Simulation summary

## NbTa2Hf3C6 (P-3m1, trigonal), V_Hf× (site 1 of 2), 36-atom simulation cell, with respect to the elemental phases
r2SCAN+D3(BJ)+SOC results
remark: doubtful: it includes the strain energy of another functional's geometry
defect formation enthalpy ΔHf: 6.88 eV

## GaCoMn2 (F-43m, cubic)
PBEsol+DMFT results
long-time d-shell moment in the paramagnet (maximum over sites): 3.246 μ_B
highest instantaneous on-site magnetic moment of the d electrons: 3.478 μ_B